First-principles data

Calculations on the reaction O-[C4H12NSi]* + HfCp2Me2 → O-Hf(C5H5)2Me* + [C4H12NSi]Me (HfCp2Me2 = bis(cyclopentadienyl)dimethylhafnium) at a full inhibitor layer of bis(dimethylamino)dimethylsilane (bound by SiMe2(NMe2)2 + H* → SiC4H12N* + C2H7N; 2.1 per nm²), less one molecule per cell, on a-SiO₂ slab with 4.1 surface OH per nm² (1.45 nm² surface unit cell) with r2SCAN+rVV10 (remark: not checked against measurements; one patch of a glass that a learned potential made; the reference layer relaxed to a lower form; the slab has a lower form) yield a reaction energy (from the separated reactants to the adsorbed products) of -0.28 eV and a reaction energy (from the separated reactants to the separated products) of -0.30 eV.

Calculations on Fe on Si's site in alpha-Si3N4 (P31c) (on the 6c site with 4 N neighbours at a mean 1.74 Å) with HSE06 (remark: less sure for a partly filled d or f shell; a charge may not be stable; the host's gap may be too narrow; this method missed its lab check) yield a transition level above valence band (+1/0) of 0.08 eV and a transition level below conduction band (+1/0) of 6.06 eV.

Calculations on the decomposition of surface-bound HCOOH to surface-bound COOH and hydrogen adatom on Mo(321) with RPBE//rev-vdW-DF2 yield an activation barrier from the adsorbed reactant of 0.45 eV and an energy of the transition state relative to the gas-phase reactant of -0.62 eV.

Calculations on Pt on Si's site in 4H-SiC (P63mc) (on the 2b site with 4 C neighbours at a mean 1.89 Å) with DD-RSH-CAM yield a distance from the Pt atom to its nearest neighbour, C (charge +2) of 1.99 Å, a displacement of the Pt atom from the lattice site (charge +2) of 0.03 Å, a distance from the Pt atom to its nearest neighbour, C (charge +1) of 2.01 Å, a displacement of the Pt atom from the lattice site (charge +1) of 0.04 Å, a distance from the Pt atom to its nearest neighbour, C (charge 0) of 2.02 Å and a displacement of the Pt atom from the lattice site (charge 0) of 0.02 Å.

With HSE06 on r2SCAN+rVV10 geometries, we obtain for layered h-GaN (constrained flat) with 6.25 cat.% Be and charge-compensating nitrogen vacancies (2.08% of N sites) (unstressed, disorder represented by a single Ga₄₅Be₃N₄₇ quasirandom cell) (remark: this method missed its lab check) a calculated band gap (counting any defect levels) of 1.56 eV.

Calculations on the CH₃C(CH₃)C(CH₃)CH₃/Ru(10-15) adsorption system with rev-vdW-DF2 yield a zero-point energy change on adsorption of -0.04 eV, a net Bader charge on the adsorbate of -0.15 e, a work function change on adsorption (one adsorbate per 1.35 nm²) of -0.71 eV and a highest harmonic wavenumber of the adsorbate of 3022 cm-1.

With ωB97M-V//ωB97X-D3(BJ), we obtain for the gas-phase dissociative electron attachment e⁻ + Et2O → OEt + C2H5⁻ (parent molecule: diethyl ether) (remark: not checked against measurements; a structure keeps a stray imaginary mode) a thermochemical threshold energy at 0 K of 3.77 eV.

With PBEsol (partly with r2SCAN force constants) + T-matrix and Boltzmann transport, we obtain for germanium incorporated on the aluminum sublattice (Ge_{Al}) in 2H-AlN (q = +1, defect density 1×10²⁰ cm⁻³, without phonon-carrier scattering, orientational average) (remark: the same calculation in r2SCAN missed its lab check on dopants that give free carriers) a lattice thermal conductivity at 300 K (with only the defect's mass change) of 171 W/(m K).

With LDA, we obtain for defective BaTiO₃ in the perovskite structure with 1 Ba vacancy and 2 Ti-site Nb per 8 f.u. (single-domain Cm phase, lowest-energy configuration sampled, clamped at its stress-free lattice, 0 K, pseudocubic axes ordered a ≤ b ≤ c) (remark: the same calculation in r2SCAN+rVV10 missed its lab check; the cell is polar, so this may be a frozen ferroelectric's response) a mean static permittivity of 113, a static permittivity along a of 129, a static permittivity along b of 129 and a static permittivity along c of 82.0.

With LDA, we obtain for Ca-doped tetragonal (P42/nmc) HfO₂ with Ca on 3.12% of cation sites and compensating vacancies on 1.56% of O sites (-3% biaxial strain relative to the polar phase's (111) plane, lowest-energy orientation for this phase, one Hf₃₁CaO₆₃ SQS cell) (remark: not checked against measurements; the tetragonal cell is distorted, and is tetragonal only on average) a shortest edge of the pseudocubic cell of 5.066 Å, a middle edge of the pseudocubic cell of 5.069 Å and a longest edge of the pseudocubic cell of 5.187 Å.

With optB88-vdW//rev-vdW-DF2, we obtain for the reaction Rh(cod)* → Rh* + cod* on Rh(111) (cod: 1,5-cyclooctadiene) (remark: this method puts whole depositions too far uphill) a reaction energy (each species adsorbed separately) of 1.02 eV.

With PBEsol, we obtain for random substitution of silicon by titanium in TiSi₂ (Fddd, No. 70) (concentration 4% on the silicon sublattice, 2.9 per 100 sites overall) a root-mean-square displacement of the atoms from their lattice sites of 0.06 Å and a largest principal strain against the perfect crystal at equal volume (in any cell, uncertain by up to 2 points) of 0.5 %.

With HSE06 on r2SCAN geometries, we obtain for a Ga atom (bonded to 4 O; 3.82 Å from the defect) at an O vacancy holding one H (charge -1; as H on metal; the missing O was bonded to 1 In and 2 Zn; nearest metals Zn at 1.8 Å, In at 2.1 Å, Zn at 2.8 Å, Zn at 2.8 Å and Zn at 3.0 Å) in amorphous indium gallium zinc oxide with an atomic ratio of In:Ga:Zn = 1:3:6 (remark: such values missed their lab check; a learned potential made the glass; it may ionize in a larger cell; metals trap two of the electrons, and in HSE06 such forms are almost never as stable as charge +1) a quadrupole coupling C_Q of ⁷¹Ga of 26.2 MHz.

Calculations on an N atom (in N2, which has no bond to the surface; bonded to N; one of 2 alike) of reacted N2O (split into N2 (with no bond to the surface) and O (on Si)) on Si(111), with one H on each top Si atom (coverage 0.87 per nm²) with r2SCAN on r2SCAN+rVV10 geometries (remark: other products may be lower; less sure, as electrons probably drifted into a level that the hole pulls down; a charge-transfer final state, so the main line may lie higher) yield a Bader charge of N (with the core hole, counting its charge) of -0.60 e and an adsorbate's gain of Bader electrons with the core hole (which overstates the charge transfer) of 0.61.

With r2SCAN, we obtain for an In atom (bonded to 4 O and 1 H; to 5 O without the defect; 2.32 Å from the defect) at interstitial H (charge -1; as H on metal; nearest metals In at 2.0 Å, In at 2.0 Å, In at 2.3 Å, Zn at 3.0 Å and Zn at 3.0 Å) in amorphous indium gallium zinc oxide with an atomic ratio of In:Ga:Zn = 4:2:3 (remark: not checked against measurements; a learned potential made the glass; usually not the lowest form at this charge; includes a lasting rearrangement of the glass; without the cell's charged background, about 0.2 eV higher per unit of positive charge; with the core hole its sign may differ) an initial-state In 1s binding-energy shift (relative to its element's mean in the defect-free film) of 0.28 eV and an initial-state In 1s binding-energy shift (relative to the same atom without the defect) of 0.17 eV.

With ωB97M-V/SMD//B3LYP-D4, we obtain for the second intermediate in the aqueous cleavage of the Si-N bond of Si(NH2)2-NH in the ring Si(NH2)2NH(SiH2NH)3 (a cluster model of silicon nitride) by HF (3 further explicit waters, etchant at 1 mol/L, associative path; at this point: adduct) a Si-N Wiberg bond order (bond to the leaving group) of 0.52, an intrinsic atomic orbital charge on the central Si of 1.76 e, an intrinsic atomic orbital charge on the leaving N of -0.97 e and a Si-F Wiberg bond order (new bond) of 0.44.

Calculations on gaseous [V(NMe2)4]2 with ωB97M-V//PBE0-D3(BJ) (remark: a ground state's spin is unsure) yield a ground-state spin multiplicity of 3.

With rev-vdW-DF2//r2SCAN+rVV10, we obtain for the etch step *AlF2 + *F → AlF3(g) (the Al is an adatom, and takes F from the terrace) on (110) NiAl with 9.7 F nm⁻² on its terrace (surface unit cell of 0.92 nm²) (remark: not checked against measurements; other bonds change too) an activation barrier (from the start of the path) of 0.10 eV, a reverse barrier (from the adsorbed products) of 0.28 eV and an overall barrier (largest rise from any state to a later one, desorption included) of 1.88 eV.

With r2SCAN+rVV10, we obtain for wurtzite-type Al₀.₈₃Sc₀.₁₇N with yttrium substituted on 12.5% of the cation sites (unstressed, disorder represented by a single Al₃₄Sc₈Y₆N₄₈ quasirandom cell) (remark: this method missed its lab check) an optical permittivity perpendicular to c of 4.96 and an optical permittivity along c of 5.16.

Calculations on interstitial F at the coincidence interface of B20 CoSi(001) with O-terminated α-quartz SiO2(0001) (solute coverage 1 atom per 1.54 nm², 8:7 coincidence cell, 0° rotation, SiO₂ strained 2.9% and 1.8%) with RPBE (remark: not checked against measurements; an idealized interface, with no sites tried inside the SiO2; the partner has distorted; the host has moments that may be an artifact; the interface was relaxed in a higher electronic state) yield a segregation energy from an interstitial site in bulk CoSi (negative if bound) (most stable site) of -5.72 eV.

Calculations on the gas-phase reaction AlH3(N(CH3)3) → AlH3 + N(CH3)3 with ωB97M-V//PBE0-D3(BJ) in PySCF (remark: this method missed its lab check) yield a reaction enthalpy at 298 K of 136.0 kJ/mol.

Calculations on [Cd(C₂H₄NO₂)(H₂O)₄]⁺(aq) (octahedral, singlet, ligand bound by 1 amine N and 1 carboxyl O; ligand, in any protonation state: glycinate) with B3LYP-D4/C-PCM with no outer waters yield a bond length from Cd to the ligand's carboxyl O of 2.298 Å, a bond length from Cd to the ligand's amine N of 2.303 Å, a shortest bond length from Cd to water of 2.342 Å and a longest bond length from Cd to water of 2.398 Å.

Calculations on rs-MgO ((001)-oriented film under +1% biaxial strain, space group I4/mmm, pseudocubic setting with a ≤ b) with r2SCAN+rVV10 (remark: this method missed its lab check; r2SCAN+rVV10 missed a lab check of how strain shifts anatase's soft mode) yield a soft-mode frequency along a of 381 cm-1, a soft-mode frequency along b of 381 cm-1, a soft-mode frequency along c of 436 cm-1, a soft-mode share of the ionic permittivity along a of 1, a soft-mode share of the ionic permittivity along b of 1 and a soft-mode share of the ionic permittivity along c of 1.

Calculations on palladium incorporated on the hafnium sublattice (Pd_{Hf}) in monoclinic HfO₂ (P2₁/c, No. 14) (N↑ − N↓ equivalent to 1 μB at q = +1 and 0 μB at q = 0) with DD-r2SCAN (remark: the host also self-traps holes; such barriers missed their lab check, and real ones can be far lower) yield a classical capture barrier from the configuration-coordinate curves (hole capture at charge 0) of 0.00 eV and a Marcus capture barrier (hole capture at charge 0) of 0.00 eV.